DFT results

crystal & space group & case & functional & remark & result \\
\hline
amorphous In-Ga-Zn oxide (In:Ga:Zn = 1:1:2) & - & O atom (bonded to 1 Ga and 2 Zn; 3.16 Å from the defect) at an O vacancy holding one H (charge +1; as H on metal; the missing O was bonded to 1 Ga and 3 Zn; nearest metals Zn at 1.8 Å, Zn at 1.8 Å, Zn at 2.2 Å, Ga at 2.7 Å and Zn at 3.3 Å) & r2SCAN & not checked against measurements; a learned potential made the glass; without the cell's charged background, about 0.2 eV higher per unit of positive charge; with the core hole its sign may differ & initial-state O 1s binding-energy shift (relative to its element's mean in the defect-free film) 0.00 eV; initial-state O 1s binding-energy shift (relative to the same atom without the defect) 0.07 eV \\
TiC & Fm-3m & Os diffusing by the vacancy mechanism, replacing titanium, with a titanium-site vacancy as its partner & PBEsol on r2SCAN geometries & not checked against measurements; a lower path may be missing; activation energies built on it missed their lab check & migration barrier (in all three dimensions) 6.45 eV; top of the highest hop in which the guest moves (above the lowest guest-vacancy pair) 6.45 eV \\
amorphous oxide of In and Zn in the atomic ratio 1:1 & - & O atom (neighbours Zn at 1.92 Å (which has 4 O), Zn at 2.00 Å (5 O), In at 2.09 Å (5 O), Zn at 2.16 Å (6 O)), pristine, quenched model 6, 1 eV broadening, energies calibrated against the measured ZnO peak & LAK with a full core hole on r2SCAN geometries & such values missed their lab check; a learned potential made the glass & onset of the O K-edge absorption (where the cross-section reaches 0.25 Mb) 532.08 eV; centroid of the O K-edge absorption (over 528 to 548 eV) 538.27 eV; peak energy of the O K-edge absorption (1st of 2 peaks) 535.2 eV; peak energy of the O K-edge absorption (2nd of 2 peaks) 537.6 eV \\
BiSbTe$_3$ & P2/m & interstitial As atom, atomically ordered alloy & DD-RSH-CAM & an unsure finite-size correction; a lower state may be missing; spin-orbit coupling matters here, and is left out; a charge may not be stable; this method missed its lab check & transition level above valence band (+3/-1) 0.22 eV; transition level below conduction band (+3/-1) 0.25 eV \\
oxidative addition reaction Ir(CH$_2$CHCH$_2$)(CO)$_2$ + H$_2$O → IrH(CH$_2$CHCH$_2$)(OH)(CO)$_2$ in the gas phase & - & - & r2SCAN-D4//ωB97X-D3(BJ) & the same calculation in ωB97M-V missed its lab check on transition metals' reaction enthalpies & reaction enthalpy at 298 K 14.2 kJ/mol \\
baddeleyite-type HfO$_2$ & - & Os-on-Hf substitution, charge -3, spin 1/2, about C1 symmetry, nucleus: O with 1 Os at 2.01 Å and 3 Hf at 2.07 to 2.22 Å, 2.01 Å from the atom with the most spin & PBEsol on HSE06 geometries & this charge is never the stable one & isotropic ¹⁷O hyperfine coupling a 1.36 MHz; axial ¹⁷O hyperfine coupling b (A∥ = a + 2b) -8.16 MHz; net spin on the atom (in its Voronoi cell) 0.068 electrons \\
hexagonal La2O3 & P-3m1 & Hf on La's site next to a vacancy of La, charge 0, on the O site with 4 La at 2.37 to 2.45 Å, atom: Hf with 6 O at 2.04 to 2.23 Å, part of the defect & r2SCAN & - & Bader charge of Hf (ground state) 2.55 e \\
SnO$_2$ & P4$_2$/mnm & rutile-type, tension parallel to [110] (other stress components fully relaxed) & PBEsol & not checked against measurements; in r2SCAN an instability sets in before the peak & engineering tensile strain at the peak stress 15 % \\
bare, unpassivated (110) InP & - & surface In atom (bonded to 3 P, and to N of the adsorbate; 2.4 Å below the adsorbate-free surface's top heavy atom) beside reacted NF3 (split into N (on In and P), 2 × F (on P) and F (on In)), coverage 0.68 × 10¹⁴ cm⁻² & r2SCAN+rVV10 & other products may be lower & shortest bond length In-P 2.53 Å; longest bond length In-P 2.54 Å; bond length In-N (to the adsorbate) 2.23 Å \\
amorphous oxide of In and Zn in the atomic ratio 5:1 & - & O atom (bonded to 2 In and 1 Zn at 1.92 to 2.21 Å), no defects, quench #6 & r2SCAN & such values missed their lab check; a learned potential made the glass & quadrupole coupling C_Q of ¹⁷O 2.03 MHz; field-gradient asymmetry η 0.70 \\
Ti/C co-substituted B1-AlN (Ti on 2.08% of cation sites, C on 2.08% of anion sites) & - & cell and ions relaxed to zero stress, single Al$_{47}$TiCN$_{47}$ SQS cell & LDA & the same calculation in r2SCAN+rVV10 missed its lab check & energy relative to the wurtzite phase 184.1 meV per formula unit \\
amorphous In2O3 & - & O atom (bonded to 3 In at 2.04 to 2.11 Å) (the higher in coupling of 2 such), defect-free, quenched sample 7 & r2SCAN & such values missed their lab check; a learned potential made the glass & quadrupole coupling C_Q of ¹⁷O 6.21 MHz; field-gradient asymmetry η 0.35 \\
Al & Fm-3m & substitutional-interstitial Mo-O pair (Mo on the Al site), supercell size: 108 sites & PBEsol on rescaled r2SCAN geometries & not checked against measurements; may not be converged with the k-mesh; only an order of magnitude, with no vibrational entropy & log10 of the equilibrium pairing constant (the pairs' concentration over the product of the lone atoms', all per host atom, in dilute solution at 100 °C) 1.7; log10 of the equilibrium pairing constant (the pairs' concentration over the product of the lone atoms', all per host atom, in dilute solution at 400 °C) 1.4 \\
pristine W(110) & - & ordered monolayer of the phosphonic acid C6H2F5O3P (R-PO(OH)2 → RPO3H* + ½ H2, R = pentafluorophenyl), 3.54 molecules per square nanometre, with 2 in the computational cell & rev-vdW-DF2 & not checked against measurements & reaction energy per molecule (from the uncoated surface and the gas, negative if favourable) -2.99 eV; reaction energy per area (from the uncoated surface and the gas, negative if favourable) -10.6 eV/nm²; work function of the uncoated surface 5.07 eV \\
Ni$_3$Si & Pm-3m & Zr diffusing by the vacancy mechanism, Ni-substitutional, in a pair with V_Ni, rich limits at Δμ$_i$ = 0 or zero vacancy formation energy, whichever is reached first, without other compounds & RPBE on r2SCAN geometries & the same calculation in r2SCAN missed its lab check; diffusion in real samples may be far faster & activation energy of diffusion with equilibrium vacancies (Ni-rich) 1.93 eV; activation energy of diffusion with equilibrium vacancies (Si-rich) 1.36 eV \\
amorphous In-Ga-Zn-O (In:Ga:Zn = 3:2:1) & - & O atom (bonded to 2 In, 1 Ga and 1 Zn; 3.65 Å from the defect) at an O vacancy (charge +2; the missing O was bonded to 2 In, 1 Ga and 1 Zn; nearest metals Ga at 2.0 Å, In at 2.1 Å, Zn at 2.2 Å, In at 2.2 Å and In at 3.4 Å) & r2SCAN & such values missed their lab check; a learned potential made the glass & quadrupole coupling C_Q of ¹⁷O -3.02 MHz; field-gradient asymmetry η 0.78 \\